DFT results

CaF2-type FeSi2, under biaxial strain of +1% in the (111) plane; LDA; lowest optical-branch frequency at the BZ center (negative for an imaginary mode): 308.2 1/cm
Sc2BiSbO8 (Immm, orthorhombic); TPSS (remark: doubtful: it includes the strain energy of another functional's geometry); formation energy from the elements: -2.2 eV atom⁻¹
Rb2ZnO2 (I4/mmm); PBEsol; calculated band gap Eg: 2.0 eV
LaNi2PO (Cmcm); HISS+SOC; volume per atom: 14 Å³/atom